Calculated properties

1. bare Rh(111) surface, band of the antisymmetric C-H stretch of CH3 bonded to Al and Rh (2 modes per cell) at the reacting site after the step AlMe3 → AlMe2* + Me*, A_cell = 1.0 nm²: r²SCAN+rVV10 (remark: such values missed their lab check in r2SCAN+rVV10; the product may have lower forms) harmonic vibrational frequency (intensity-weighted average) 3009 cm⁻¹, anharmonicity-corrected wavenumber (Morse model) 2876 cm⁻¹, harmonic wavenumber with deuterium substituted for hydrogen 2224 cm⁻¹
2. m-O2Zr, H_i-Mg_Zr, charge 0, spin 1/2, about C1 symmetry, nucleus: Zr with 7 O at 2.08 to 2.19 Å, 2.08 Å from the atom with the most spin: r²SCAN on HSE06 geometries (remark: this charge is never the stable one) ⁹¹Zr nuclear quadrupole coupling constant (NQCC) -36.3 MHz, atomic spin population (Voronoi partitioning) -0.019 electrons
3. non-crystalline HfO2 carrying 6.7 OH per nm² of surface, Si atom (in a molecule with no bond to the surface; bonded to N and 3 C; one of 2 alike) of intact adsorbed SiMe3(NHSiMe3), surface concentration Γ = 0.84 nm⁻²: PBEsol ΔSCF on r²SCAN+rVV10 geometries (remark: its lab check passed, but had no case like this; one small patch, and a learned potential made the glass) EB(Si 2p3/2) (adsorbate-free surface E_vac = 0, calibrated to one experimental line) 105.40 eV
4. ordered Hf0.5Zr0.5O2 (#7), H_i-Sc_Hf, net spin moment: 1 μB for charge +1, 0 μB for charge 0, metastable defect configuration for charge +1: HISS (remark: the host also self-traps holes; such values missed their lab check) vertical hole photoionization energy of the defect in charge state +1 2.47 eV